{"formula": "CoPdGe4", "sg": "R-3m, No. 166", "case": "Ga_Co, site fraction 1/4", "xc": "HSE06", "substitution energy E_sub [eV]": 1.23}
{"formula": "1T-PtSe2", "sg": "P-3m1", "case": "Li substituting for Pt, 1 in 9", "xc": "r2SCAN+rVV10", "substitution energy E_sub [eV]": 0.34}